When monoclinic HfSnS₂Se₂ [Pm] is calculated with SevenNet-0+D3(BJ) (machine-learned potential), the lowest optical phonon at the zone centre (negative if imaginary) is 59.16 cm⁻¹.